Compound, Space group, Method, Incompressibility [GPa]
Zr2CaN3, P-3m1, DFT-r2SCAN, 200
Cr3Mn2Cu2Al3Si8, P4/mmm, DFT-r2SCAN, 189
Mn3CrDy3CaB16, Pm, DFT-r2SCAN, 184
hexagonal Sb2Te, -, r²SCAN+rVV10, 35
CuAu-I-type PdMn, -, DFT-r2SCAN, 143
Co7As, Fm-3m, DFT-r2SCAN, 188
BiBa2F2, I4/mmm, r²SCAN+rVV10, 41
lutetium oxyhydride (LuHO), P2_1/c, DFT-r2SCAN, 100